Relaxed structures from a DFT study of the gas-phase ligand exchange MoO2(acac)2 + Al(CH3)2Cl → MoO2(acac)Cl + Al(acac)(CH3)2; acac: acetylacetonate

They can include metastable forms and fragments. Learned potentials proposed many of the starting structures.

The reactants' complex (1 Al, 12 C, 1 Cl, 20 H, 1 Mo and 6 O atoms, singlet), relaxed in ωB97X-D3(BJ):
41
pbc="F F F"
Mo -0.941 1.031 -0.787
C -1.828 -2.334 -3.282
H -2.893 -2.351 -3.004
H -1.481 -3.36 -3.457
H -1.735 -1.743 -4.206
C -1.059 -1.665 -2.182
O -1.412 -0.414 -1.997
C -0.107 -2.322 -1.447
H 0.086 -3.37 -1.673
C 0.55 -1.74 -0.317
C 1.415 -2.596 0.56
H 2.214 -1.99 1.008
H 0.763 -2.964 1.371
H 1.83 -3.46 0.023
O 0.411 -0.538 0.008
C 2.991 1.141 -2.864
H 2.934 0.082 -3.162
H 2.703 1.742 -3.741
H 4.018 1.388 -2.567
C 1.998 1.385 -1.762
O 0.789 1.134 -2.041
C 2.424 1.879 -0.508
H 3.487 2.049 -0.342
C 1.527 2.248 0.483
C 1.97 2.86 1.776
H 1.65 2.196 2.595
H 1.456 3.823 1.917
H 3.057 3.006 1.814
O 0.244 2.119 0.373
O -1.691 2.251 -1.621
O -2.018 0.669 0.515
Al -2.249 -0.26 2.159
C -4.043 0.21 2.776
H -4.308 -0.336 3.698
H -4.811 -0.036 2.023
H -4.132 1.288 3
C -0.656 0.246 3.194
H -0.659 -0.222 4.194
H -0.617 1.339 3.347
H 0.273 -0.061 2.685
Cl -2.149 -2.324 1.439

The reactants' complex (1 Al, 12 C, 1 Cl, 20 H, 1 Mo and 6 O atoms, singlet), relaxed in ωB97X-V:
41
pbc="F F F"
Mo -0.924 1.015 -0.782
C -1.838 -2.34 -3.283
H -2.905 -2.34 -3.006
H -1.508 -3.373 -3.456
H -1.736 -1.752 -4.209
C -1.059 -1.681 -2.185
O -1.394 -0.423 -2.001
C -0.111 -2.35 -1.45
H 0.071 -3.401 -1.676
C 0.562 -1.767 -0.329
C 1.433 -2.623 0.543
H 2.24 -2.017 0.98
H 0.79 -2.986 1.365
H 1.84 -3.491 0.005
O 0.431 -0.561 -0.008
C 2.988 1.179 -2.89
H 2.937 0.121 -3.196
H 2.681 1.784 -3.758
H 4.018 1.434 -2.606
C 2.009 1.404 -1.771
O 0.797 1.139 -2.035
C 2.444 1.899 -0.52
H 3.507 2.085 -0.364
C 1.548 2.247 0.483
C 1.992 2.859 1.777
H 1.677 2.192 2.597
H 1.472 3.82 1.92
H 3.079 3.012 1.812
O 0.267 2.096 0.384
O -1.687 2.24 -1.597
O -1.983 0.632 0.529
Al -2.267 -0.268 2.196
C -4.077 0.23 2.753
H -4.373 -0.294 3.68
H -4.827 -0.028 1.985
H -4.165 1.314 2.951
C -0.686 0.254 3.247
H -0.699 -0.198 4.256
H -0.642 1.351 3.385
H 0.251 -0.065 2.755
Cl -2.15 -2.349 1.517
